First-principles data

monoclinic HfO2 (P21/c), Sn on Hf's site next to W on Hf's site, charge -1, spin 1/2, about C1 symmetry, nucleus: O with 3 Hf at 2.09 to 2.20 Å and 1 Sn at 2.39 Å, 4.11 Å from the atom with the most spin | HSE06 (remark: this charge is never the stable one; may be spin-contaminated) | p-orbital spin population in the atom's PAW sphere: -0.026 electrons
amorphous SiOCN with 11 at.% H (Si<sub>40</sub>O<sub>40</sub>N<sub>18</sub>C<sub>10</sub>H<sub>14</sub> model), reaction Si-O + CH3OH → Si-OCH3 + H-O of one molecule with one Si-O bond, single reaction site picked for a low TS: breaking bond 1.63 Å, first shell of attacked Si 4 O, first shell of leaving O 2 Si, angle at leaving atom 144° | PBE0-D3(BJ) on r²SCAN+rVV10 geometries (remark: barely checked against measurements; the glass is a bond-switching model; probably about 0.2 eV too low, to judge by coupled cluster on molecules) | relative TS energy ΔE<sub>TS</sub> (w.r.t. the gas-phase reactant and guest-free glass): 0.14 eV | E<sub>TS</sub> − E(lowest state of the molecule beside the bond): 0.94 eV
gaseous Ni(PF3), name: (trifluorophosphine)nickel | binary-encounter-Bethe (BEB) theory on G0W0 levels//ωB97X-D3(BJ) (remark: not checked against measurements) | Maxwellian electron-impact ionization rate coefficient at T<sub>e</sub> = 2 eV: 6.5e-16 m³/s | Maxwellian electron-impact ionization rate coefficient at T<sub>e</sub> = 3 eV: 3.4e-15 m³/s | Maxwellian electron-impact ionization rate coefficient at T<sub>e</sub> = 5 eV: 1.6e-14 m³/s | Maxwellian electron-impact ionization rate coefficient at T<sub>e</sub> = 10 eV: 7.2e-14 m³/s
amorphous indium gallium zinc oxide with an atomic ratio of In:Ga:Zn = 10:1:1, Ga atom (bonded to 6 O; 3.44 Å from the defect) at an O vacancy (charge +2; the missing O was bonded to 4 In; nearest metals In at 2.0 Å, In at 2.2 Å, In at 2.3 Å, In at 2.3 Å and Ga at 3.4 Å) | r2SCAN (remark: such values missed their lab check; a learned potential made the glass) | ⁷¹Ga C_Q: -8.2 MHz | quadrupolar asymmetry parameter η<sub>Q</sub>: 0.49
AlN(10-10) with one OH adsorbed at each top-layer Al site and one H at each top-layer N site, surface O atom (bonded to Al, and to W of the adsorbate; level with the adsorbate-free surface's top heavy atom) beside the adsorbed product of the step O-H* + WF6 → O-WF5* + HF, at a coverage of 1.08/nm² | PBEsol ΔSCF on r²SCAN+rVV10 geometries (remark: its lab check passed, but had no case like this; the surface is metastable, as it has a lower form; the product may have lower forms) | O 1s core ionization energy (relative to the vacuum level of the surface with no adsorbate, calibrated using one experimental peak): 536.96 eV
a-SiO<sub>2</sub> (4.1 OH/nm²), band of the bend of OH bonded to Si (the highest in wavenumber of 3 such; one mode per cell) at the reacting site before the step O-H* + SiMe3(NMe2) → O-SiMe2(NMe2)* + CH4, in-plane cell area of 1.5 nm² | r²SCAN+rVV10 (remark: such values missed their lab check in r2SCAN+rVV10; one small patch, and a learned potential made the glass) | harmonic wavenumber: 1142 cm^-1 | harmonic wavenumber with deuterium substituted for hydrogen: 856 cm^-1
amorphous indium gallium zinc oxide with an atomic ratio of In:Ga:Zn = 3:2:1, O atom (bonded to 2 In, 1 Ga and 1 Zn; 3.77 Å from the defect) at an O vacancy holding two H (charge +2; as one H on metal and a hydroxyl; the missing O was bonded to 2 In and 1 Ga; nearest metals In at 2.0 Å, In at 2.1 Å, Ga at 2.8 Å, Ga at 3.0 Å and Ga at 3.4 Å) | r2SCAN (remark: such values missed their lab check; a learned potential made the glass) | C_Q(¹⁷O): -2.52 MHz | quadrupolar asymmetry parameter η<sub>Q</sub>: 0.31
amorphous In-Ga-Zn oxide (In:Ga:Zn = 2:2:1), O atom (neighbours Ga at 1.94 Å (which has 5 O), In at 2.05 Å (4 O), In at 2.17 Å (6 O), In at 2.34 Å (6 O)), defect-free, quenched sample 7, 1 eV broadening, energy scale calibrated to ZnO's measured peak | r²SCAN with a full core hole (remark: not checked against measurements; a learned potential made the glass) | peak absorption cross section at the oxygen K edge (1st peak out of 2): 0.75 Mb | peak absorption cross section at the oxygen K edge (2nd peak out of 2): 0.95 Mb
amorphous indium zinc oxide with an atomic In:Zn ratio of 1:1, In atom (bonded to 6 O; 3.60 Å from the defect) at an O vacancy (charge 0; the missing O was bonded to 2 In and 2 Zn; nearest metals In at 1.7 Å, In at 2.0 Å, Zn at 2.1 Å, Zn at 2.5 Å and In at 3.6 Å) | LAK on r²SCAN geometries (remark: such values missed their lab check, which had only other elements; a learned potential made the glass) | ¹¹⁵In quadrupolar coupling constant C_Q: -199 MHz
hydroxylated α-Al<sub>2</sub>O<sub>3</sub>(0001) (15.3 bridging OH/nm²), band of the O-C stretch of CH3 bonded to O (2 modes per cell) at the reacting site after the step O-H* + SiPh(OMe)3 → O-SiPh(OMe)2* + MeOH, in-plane cell area of 1.4 nm² | rev-vdW-DF2 (remark: the product may have lower forms) | mean bond distance of the stretching bonds: 1.430 Å
the aqueous oxidation of the Ge-Ge bond of Ge(OGeH3)(GeH3)2-GeH3 (a cluster model of germanium under its native oxide) by H2O2, 3 further explicit waters, etchant at 1 mol/L, one-step oxidation | PBE0-D3(BJ)/SMD//B3LYP-D4 (remark: this method missed its lab check; the change with temperature is unreliable; ωB97M-V's barriers for Ge and SiGe are far above those from measured etch rates) | base-10 logarithm of the per-bond Eyring rate in s⁻¹ at 80 °C and an etchant concentration of 1 mol L⁻¹: -9.5
reaction Sc(Me-amd)3(g) + 3 Al(C2H5)3(g) → Al3Sc(s) + 3 CH3CHNCH3(g) + 9 C2H4(g) + 3 HCN(g) + 6 H2(g), Me-amd: N,N'-dimethylacetamidinate | r²SCAN+rVV10//rev-vdW-DF2 (remark: this method missed its lab check, putting depositions too far uphill) | reaction free energy at 400 °C with each gas at 1 bar: 0.30 eV
the reaction W(CH3)Cl5* → WCl5* + CH3* on W(110) | optB88-vdW//rev-vdW-DF2 (remark: this method puts whole depositions too far uphill) | ΔE of reaction with adsorbates at infinite separation: -3.11 eV
amorphous indium gallium oxide with an atomic In:Ga ratio of 1:2, In atom (bonded to 5 O; 3.84 Å from the defect) at an O vacancy (charge +2; the missing O was bonded to 1 In and 2 Ga; nearest metals Ga at 2.1 Å, Ga at 2.2 Å, In at 2.9 Å, In at 3.3 Å and Ga at 3.4 Å) | r2SCAN (remark: not checked against measurements; a learned potential made the glass; without the cell's charged background, about 0.2 eV higher per unit of positive charge; with the core hole its sign may differ) | initial-state In 1s core-level shift (CLS) from the mean In binding energy in the defect-free film: 0.14 eV | In 1s binding energy shift in the initial-state approximation, relative to the same atom without the defect: 0.24 eV
ferroelectric Pca21-phase HfO<sub>2</sub> with uncompensated V_O (1.56% of O sites), coherent with the polar phase's (001) plane at 0% biaxial strain, in its own energetically preferred orientation, Hf<sub>32</sub>O<sub>63</sub> simulation cell | PBEsol (remark: not checked against measurements) | pseudocubic short-axis length: 5.017 Å | median of the three pseudocubic lattice parameters: 5.033 Å | length of the longest pseudocubic cell edge: 5.227 Å
gas-phase ion-pair formation e⁻ + PdCpH → PdH⁺ + Cp⁻ + e⁻ | CCSD(T)//ωB97X-D3(BJ) (remark: not checked against measurements) | 0 K thermochemical threshold energy: 8.92 eV